Simulation summary

Task: estimate the r²SCAN+rVV10 result for monoclinic Cs<sub>2</sub>KCr<sub>3</sub>Te<sub>6</sub> (space group C2/m).
Answer: magnetic moment per atom 0.75 μB per atom